At the r²SCAN level, the (100) surface plane of La<sub>2</sub>Ni<sub>2</sub>In (P4/mbm) (d<sub>slab</sub> = 7.5 Å) shows a workfunction of 2.56 eV.
According to r²SCAN, the (010) surface plane of GaAl<sub>4</sub>As<sub>5</sub> (Cm) (d<sub>slab</sub> = 4.0 Å) has an E<sub>surf</sub> of 0.66 J m⁻².
At the HSE06@PBE level, a sheet of PbSnO<sub>2</sub> (P4mm) (2-layer) shows a calculated E<sub>g</sub>^dir of 2.077 eV.
At the PBE+D3 level, the (10-10) surface plane of wurtzite zinc oxide (P6<sub>3</sub>mc) (d<sub>slab</sub> = 11.4 Å) (remark: doubtful: it includes the strain energy of another functional's geometry) shows an E<sub>surf</sub> of 1.13 J m⁻².